DFT results

MgHg₄STe₄ (space group I4̄m2), (100) face, 4.5 Å film
functional: r2SCAN+D3(BJ)-ATM
E_surf: 0.24 J m⁻²

Sr2Ca6Ir (space group Fm-3m), (111) surface, 13.0 Å film
functional: optB88-vdW
remark: doubtful: it includes the strain energy of another functional's geometry
E_surf: 0.52 J m⁻²

Nb₆WPd (space group I4/mmm), (100) face, 6.9 Å film
functional: HSE12
remark: doubtful: it includes the strain energy of another functional's geometry
E_surf: 2.63 J m⁻²

Au₃Cu₂Ge (space group P4/mmm), (110) face, 4.4 Å film
functional: HSE12+SOC
remark: doubtful: it includes the strain energy of another functional's geometry
E_surf: 0.88 J m⁻²